Computed values

Q: What does DFT-PBEsol give for the (110) facet of FePdZr2 [No. 123] (4.5 Å film)?
A: The surface energy is 1.6 J m⁻².